First-principles data

When Mg3RhAu in Cmcm, No. 63 is calculated with r2SCAN meta-GGA (remark: elastically unstable), the stiffness matrix element C44 is 66.1 GPa, the stiffness matrix element C55 is -5.1 GPa and the stiffness matrix element C66 is 66.5 GPa.
We ran r2SCAN meta-GGA on ScCoGe in Pnma, No. 62 and found that its stiffness matrix element C44 is 90.3 GPa, its stiffness matrix element C55 is 83.6 GPa and its stiffness matrix element C66 is 80.3 GPa.
We ran r²SCAN+rVV10 on BiSb2Te4 in R-3m, No. 166 (remark: elastically unstable) and found that its stiffness matrix element C11 is 45.5 GPa, its stiffness matrix element C12 is 54.8 GPa, its stiffness matrix element C13 is 27.8 GPa, its stiffness matrix element C33 is 39.5 GPa, its stiffness matrix element C44 is 18.8 GPa and its stiffness matrix element C14 is 7.3 GPa.
When CsCrO3Cl in Pnma, No. 62 is calculated with r2SCAN meta-GGA, the stiffness matrix element C44 is 3.8 GPa, the stiffness matrix element C55 is 7.7 GPa and the stiffness matrix element C66 is 10.8 GPa.
We ran r²SCAN+U+rVV10 on Fe(CO3)(O2) in P1, No. 1 and found that its stiffness matrix element C11 is 101 GPa, its stiffness matrix element C12 is 74.9 GPa, its stiffness matrix element C13 is 36.1 GPa, its stiffness matrix element C22 is 184 GPa, its stiffness matrix element C23 is 17.2 GPa and its stiffness matrix element C33 is 79.7 GPa.
We ran r2SCAN meta-GGA on Mg3RhCu2 in P4/mmm and found that its stiffness matrix element C11 is 131 GPa, its stiffness matrix element C12 is 70.0 GPa, its stiffness matrix element C13 is 73.0 GPa, its stiffness matrix element C33 is 109 GPa, its stiffness matrix element C44 is 69.0 GPa and its stiffness matrix element C66 is 73.7 GPa.
When Ti2Ir3Zn2 in C2/m is calculated with r2SCAN meta-GGA, the stiffness matrix element C11 is 304 GPa, the stiffness matrix element C12 is 143 GPa, the stiffness matrix element C13 is 104 GPa, the stiffness matrix element C22 is 352 GPa, the stiffness matrix element C23 is 91.6 GPa and the stiffness matrix element C33 is 265 GPa.
When BaMgZn in C2/m is calculated with r2SCAN meta-GGA, the stiffness matrix element C46 is 3.7 GPa.
When NdPtGa in Pnma is calculated with r2SCAN meta-GGA, the stiffness matrix element C11 is 136 GPa, the stiffness matrix element C12 is 79.2 GPa, the stiffness matrix element C13 is 83.7 GPa, the stiffness matrix element C22 is 173 GPa, the stiffness matrix element C23 is 108 GPa and the stiffness matrix element C33 is 153 GPa.
When La5Ge2Sb in I4/mcm, No. 140 is calculated with r2SCAN meta-GGA, the stiffness matrix element C11 is 91.7 GPa, the stiffness matrix element C12 is 29.8 GPa, the stiffness matrix element C13 is 33.1 GPa, the stiffness matrix element C33 is 65.0 GPa, the stiffness matrix element C44 is 28.8 GPa and the stiffness matrix element C66 is 28.2 GPa.
We ran r2SCAN meta-GGA on Sr2BeSi2O7 in P-421m, No. 113 and found that its stiffness matrix element C11 is 199 GPa, its stiffness matrix element C12 is 77.2 GPa, its stiffness matrix element C13 is 66.9 GPa, its stiffness matrix element C33 is 194 GPa, its stiffness matrix element C44 is 55.6 GPa and its stiffness matrix element C66 is 80.2 GPa.
When PbMnO(BO3) in Pnma, No. 62 is calculated with r²SCAN+U, the stiffness matrix element C44 is 72.3 GPa, the stiffness matrix element C55 is 40.5 GPa and the stiffness matrix element C66 is 29.4 GPa.